* RbTlO (P4/nmm), Cl_O, on 1 of 8 sublattice sites: GGA-PBEsol substitution energy -0.53 eV
* Hf2SSeTe2 (Cm), Cl substituting for S (site 2 of 2), 1 in 4: optB88-vdW (remark: doubtful: it includes the strain energy of another functional's geometry) substitution energy 0.31 eV
* ZrTiS₂Se₂ (Pm), As_S (next to 1 Ti and 2 Zr), on 1 of 8 sublattice sites: MACE-MPA-0 (machine-learned potential) (remark: doubtful: it includes the strain energy of another functional's geometry) substitution energy 2.02 eV
* zinc-blende germanium carbide, As_C, on 1 of 16 sublattice sites: r²SCAN+D3(BJ) (remark: doubtful: it includes the strain energy of another functional's geometry) substitution energy 2.65 eV
* ZrSiS (zirconium silicon sulfide) (P4/nmm), Hf_Zr, (001)-oriented, in-plane biaxial strain of -2.4%, 1 of 8 sites doped: revTPSS (remark: doubtful: it includes the strain energy of another functional's geometry) substitution energy 0.21 eV
* GeSi2 (P3m1), As substituting for Si (next to 4 Si), 1 in 16: GGA-PBEsol substitution energy 0.45 eV
* Hf₅GaSn₃ (P6₃/mcm), Sc_Hf (8-fold site), on 1 of 20 sublattice sites: GGA-PBEsol substitution energy -0.15 eV
* Sb4Se3Te3, Cl substituting for Te (site 3 of 3) in a sheet, 1 in 6: TPSS (remark: doubtful: it includes the strain energy of another functional's geometry) substitution energy -0.12 eV
* MgCdHgS₃ (P3m1), In_Hg, on 1 of 4 sublattice sites: r²SCAN substitution energy -0.40 eV
* Hf₂ZrS₅Se (P3m1), Sb_Se, on 1 of 4 sublattice sites: PBE+D3(BJ) substitution energy 2.36 eV
* Ir₂PtNiSi₄ (Pm), Al_Si (site 2 of 4), on 1 of 16 sublattice sites: GGA-PBE substitution energy -0.05 eV
* hcp Co (P63/mmc), Pd substituting for Co, 1 in 36: r²SCAN (remark: doubtful: it includes the strain energy of another functional's geometry) substitution energy 0.34 eV
* GeSc₂Te₄, Pb_Sc in a sheet, on 1 of 8 sublattice sites: MACE-MPA-0 (machine-learned potential) substitution energy 2.10 eV
* SiC (carborundum) (P3m1), P_C (site 2 of 5), on 1 of 20 sublattice sites: GGA-PBEsol (remark: doubtful: it includes the strain energy of another functional's geometry) substitution energy 2.34 eV
* Sr₃Si₂Sb₄ (C2/c), Se_Sb (next to 1 Si), on 1 of 16 sublattice sites: optB88-vdW (remark: doubtful: it includes the strain energy of another functional's geometry) substitution energy -1.14 eV
* B20 cobalt monogermanide, In_Ge, on 1 of 16 sublattice sites: LDA (remark: doubtful: it includes the strain energy of another functional's geometry) substitution energy 1.01 eV